Calculated properties

The (100) surface of LaOBr [P4/nmm] (12.3 Å film) was studied in r²SCAN, where its average distance from each atom to its closest neighbor equals 2.629 Å, its slab thickness d between the centres of the outermost atoms equals 10.47 Å and its minimum interatomic distance equals 2.262 Å.
Within PBEsol, the (001) surface of Pt5Ni7 [C2/m] (11.0 Å film) is found to have a density of states N(E) averaged over approximately EF ± 0.2 eV of 1.599 states/eV per atom, an electron spin polarization in an energy window around EF of -58.27 % and a maximum atom-resolved spin moment of 0.856 μB.
The (10-10) surface of AuYO2 [R-3m, rhombohedral] (thickness t = 10.2 Å) was studied in r²SCAN, where its average distance from each atom to its closest neighbor equals 2.035 Å, its slab thickness d between the centres of the outermost atoms equals 9.232 Å and its minimum interatomic distance equals 1.915 Å.
Within r²SCAN+SOC, the (100) surface of InNiCoSb [P2_1, monoclinic] (thickness t = 4.9 Å) is found to have a density of states N(E) averaged over approximately EF ± 0.2 eV of 0.601 states/eV per atom, a maximum atom-resolved spin moment of 1.755 μB and a largest absolute orbital contribution to an atom's magnetic moment of 0.085 μB.